Task: estimate the harmonic transition-state theory on rev-vdW-DF2 result for the reaction TiCl4* → TiCl3* + Cl* on Al-terminated γ-TiAl(110) precovered with 17.5 Al per nm² (1.37 nm² cell) (remark: this method missed its lab check on clean surfaces' barriers; DFT didn't follow the whole path; may be too fast, as any rise to the separated fragments isn't counted).
Answer: log10 of the forward rate constant in s⁻¹ (200 °C) 10.4, log10 of the forward rate constant in s⁻¹ (300 °C) 10.8, log10 of the forward rate constant in s⁻¹ (400 °C) 11.1 and log10 of the reaction probability per collision from the gas (300 °C) 0.0